Computed values

Hf2Si [R-3m, rhombohedral], keeping the Ti2Si lattice by DFT-PBE => ⟨d_NN⟩ 2.472 angstrom, mean Hf-site bond distance (CN = 3) 2.472 angstrom
Nb4Te3 [R-3m], on the lattice of Bi4Te3 by r²SCAN+rVV10 => ⟨d_NN⟩ 2.774 angstrom, mean first-shell distance ⟨R⟩ for the Nb site 2.788 angstrom
MgLa2TiO6 [P21/c, monoclinic], under +2.25% shear between [010] and [100] by DFT-PBEsol => ⟨d_NN⟩ 2.050 angstrom, d_min(Mg–first shell) 2.038 angstrom, maximum first-shell Mg–neighbour separation r_max 2.094 angstrom
Cu2AgSn [Fm-3m, cubic], under +1.5% shear between [110] and [001] by DFT (r2SCAN) => ⟨d_NN⟩ 2.710 angstrom, d_min(Cu–first shell) 2.709 angstrom, maximum first-shell Cu–neighbour separation r_max 2.751 angstrom